DFT results

With DFT-r2SCAN, we obtain for a neutral Cu vacancy (V<sub>Cu</sub>) in sulvanite-type copper tantalum sulfide a vacancy-induced change in total magnetic moment of 0.00 Bohr magnetons.
Calculations on a neutral Bi vacancy in Bi4As2S3 (P-3m1) with r2SCAN+rVV10 yield a vacancy-induced change in total magnetic moment of 0.00 Bohr magnetons.
With DFT-r2SCAN, we obtain for a neutral C vacancy in Zr2TiC3 (P-3m1) a vacancy-induced change in total magnetic moment of 0.00 Bohr magnetons.
With DFT-r2SCAN, we obtain for a neutral N vacancy (V<sub>N</sub>) in Hf2 N3 Y1 (#12) a vacancy-induced change in total magnetic moment of 0.00 Bohr magnetons.
With r2SCAN+rVV10, we obtain for a neutral Te vacancy in RuAsTe (P21/c) a vacancy-induced change in total magnetic moment of 0.00 Bohr magnetons.
Calculations on a neutral Se vacancy (V<sub>Se</sub>) in Cu1 Pd1 Se4 (#13) with DFT-r2SCAN yield a vacancy-induced change in total magnetic moment of 0.00 Bohr magnetons.
Calculations on a neutral W vacancy in Fe2WO6 (Pbcn) with DFT-r2SCAN yield a vacancy-induced change in total magnetic moment of 4 Bohr magnetons.
With r2SCAN+rVV10, we obtain for a neutral Cd vacancy (V<sub>Cd</sub>) in Cd1 Mg2 S3 (#9) a vacancy-induced change in total magnetic moment of 0.00 Bohr magnetons.
With DFT-r2SCAN, we obtain for a neutral O vacancy (V<sub>O</sub>) in post-perovskite calcium iridate a vacancy-induced change in total magnetic moment of 0.43 Bohr magnetons.
Calculations on a neutral Mg vacancy (V<sub>Mg</sub>) in Mg3 Rh1 Sn1 (#63) with DFT-PBEsol yield a vacancy-induced change in total magnetic moment of 0.00 Bohr magnetons.
Calculations on a neutral Zn vacancy (V<sub>Zn</sub>) in As2 Ba1 Zn2 (#164) with DFT-r2SCAN yield a vacancy-induced change in total magnetic moment of 0.00 Bohr magnetons.
With DFT-HSE06, we obtain for a neutral O vacancy (V<sub>O</sub>) in Ag2 Ba1 O2 (#141) a vacancy-induced change in total magnetic moment of 0.00 Bohr magnetons.
Calculations on a neutral N vacancy (V<sub>N</sub>) in B3 Ca4 N6 Na1 (#229) with DFT-r2SCAN (remark: unsure) yield a vacancy-induced change in total magnetic moment of 0.00 Bohr magnetons.
With DFT-r2SCAN, we obtain for a neutral Rh vacancy in Cr3Rh7 (C2/m) a vacancy-induced change in total magnetic moment of 0.61 Bohr magnetons.
Calculations on a neutral O vacancy (V<sub>O</sub>) in Li2 Ni1 O8 W2 (#2) with r2SCAN+U yield a vacancy-induced change in total magnetic moment of 2 Bohr magnetons.
With r2SCAN+rVV10, we obtain for a neutral I vacancy (V<sub>I</sub>) in Cd1 Hg2 I6 (#15) a vacancy-induced change in total magnetic moment of 1 Bohr magnetons.
With DFT-r2SCAN, we obtain for a neutral O vacancy (Vac<sub>O</sub>) in Hg1 O10 V4 (#12) a vacancy-induced change in total magnetic moment of 2 Bohr magnetons.
With DFT-r2SCAN, we obtain for a neutral O vacancy in CoAl2O4 (Fd-3m) a vacancy-induced change in total magnetic moment of 0.00 Bohr magnetons.
Calculations on a neutral Cu vacancy (Vac<sub>Cu</sub>) in Cu2 K1 Se4 V1 (#40) with DFT-r2SCAN yield a vacancy-induced change in total magnetic moment of 0.00 Bohr magnetons.
With r2SCAN+U, we obtain for a neutral O vacancy (V<sub>O</sub>) in O22 Si4 Sr4 Ti5 (#12) a vacancy-induced change in total magnetic moment of 0.00 Bohr magnetons.
Calculations on a neutral O vacancy in Ti2NbO6 (P42/mnm) with DFT-r2SCAN yield a vacancy-induced change in total magnetic moment of 2.22 Bohr magnetons.
Calculations on a neutral O vacancy in spinel MgGa2O4 (Fd-3m) with DFT-r2SCAN yield a vacancy-induced change in total magnetic moment of 0.00 Bohr magnetons.
With DFT-r2SCAN, we obtain for a neutral Se vacancy (V<sub>Se</sub>) in K3 Na1 Se8 Sn3 (#125) a vacancy-induced change in total magnetic moment of 0.00 Bohr magnetons.
Calculations on a neutral Fe vacancy (V<sub>Fe</sub>) in Fe5 Ge1 Pt6 (#71) with DFT-r2SCAN yield a vacancy-induced change in total magnetic moment of -2.85 Bohr magnetons.